- I4/mmm Ba₄As₂O(001) grown on I4/mmm Bi₂O₂Te(101): r2SCAN+rVV10 W_sep 1.25 J m⁻², minimum interfacial distance 2.48 Å, interfacial dipole -0.647 eV
- I4₁/amd Sn(110) grown on Cmcm TaB(010), fit 3: r2SCAN+rVV10 W_sep 3.34 J m⁻², minimum interfacial distance 2.79 Å, contact potential V_c 0.107 eV
- Pm-3m RuAl(110) grown on F-43m AlAs(110): r2SCAN+rVV10 (remark: this method failed a lab check: work of separation) W_sep 2.32 J m⁻²
- C2/c Bi₂Se₃O₁₀(11-1) grown on F-43m AlSb(110): r2SCAN+rVV10 W_sep 0.668 J m⁻², minimum interfacial distance 1.80 Å, interfacial dipole 0.414 eV
- P-3m1 MgBe₂N₂(0001) grown on F-43m GaAs(111)A, fit 3: r2SCAN+rVV10 W_sep 0.542 J m⁻², minimum interfacial distance 2.35 Å, interfacial dipole -1.08 eV
- R-3c GaF₃(01-12) grown on R-3c InBO₃(10-11): r2SCAN+rVV10 W_sep 1.08 J m⁻², minimum interfacial distance 1.86 Å, interfacial dipole 1.96 eV
- Pm-3m TaIr3(110) on Pnma GdScO3(100): r2SCAN+rVV10 (remark: this method failed a lab check: work of separation) W_sep 2.69 J m⁻²
- C2/m Zn₂V₂O₇(110) grown on I4/mmm Li₂CN₂(101), fit 2: r2SCAN+rVV10 W_sep 0.777 J m⁻², minimum interfacial distance 1.88 Å, interfacial dipole 0.977 eV
- Pnnm FeP₂(010) grown on Fddd RuAl₂(101): r2SCAN+rVV10 W_sep 2.71 J m⁻², minimum interfacial distance 2.32 Å, interfacial dipole 0.466 eV
- I4/m Nb5Te4(110) on Fddd TiSi2(010), fit 3: r2SCAN+rVV10 W_sep 1.23 J m⁻², minimum interfacial distance 2.55 Å, contact potential V_c -0.294 eV
- R-3m RbLaS₂(0001) grown on R-3c Al₂O₃(0001), fit 2: r2SCAN+rVV10 W_sep 0.528 J m⁻², minimum interfacial distance 2.44 Å, interfacial dipole -2.77 eV
- F-43m CuBr(110) on I4/m Ga2Te5(121), fit 3: r2SCAN+rVV10 W_sep 0.291 J m⁻², minimum interfacial distance 2.50 Å, interfacial dipole 0.317 eV